- gaseous MoCp(NO), name: (cyclopentadienyl)(nitrosyl)molybdenum: ωB97M-V//ωB97X-D3(BJ) (remark: a ground state's spin is unsure; spin-contaminated) contribution of molybdenum 4d atomic orbitals to the molecular orbital that loses an electron on vertical ionization 41 %, contribution of carbon 2p atomic orbitals to the molecular orbital that loses an electron on vertical ionization 24 %, contribution of oxygen 2p atomic orbitals to the molecular orbital that loses an electron on vertical ionization 18 %, contribution of nitrogen 2p atomic orbitals to the molecular orbital that loses an electron on vertical ionization 12 %, proportion of the orbital vacated on vertical ionisation lying outside the occupied shells of the free atoms 4 %, root-mean-square radius of the orbital emptied on vertical ionisation 2.0 Å
- gaseous Mo(C2H4)(CO)2, name: dicarbonyl(ethylene)molybdenum: ωB97M-V//ωB97X-D3(BJ) contribution of molybdenum 4d atomic orbitals to the molecular orbital that loses an electron on vertical ionization 73 %, contribution of oxygen 2p atomic orbitals to the molecular orbital that loses an electron on vertical ionization 12 %, contribution of carbon 2p atomic orbitals to the molecular orbital that loses an electron on vertical ionization 10 %, root-mean-square radius of the orbital emptied on vertical ionisation 1.6 Å